Simulation summary

| crystal | case | functional | electron affinity (EA) [eV] |
|---|---|---|---|
| P-AuBr | atomically thin sheet, 5 layers | DFT (LDA) | 4.13 |
| Al1 As2 B1 | thin film exposing the (11-20) face, about 9 Å thick ({110} on the underlying cubic axes), with P for the outermost As | DFT-HSE06 | 4.37 |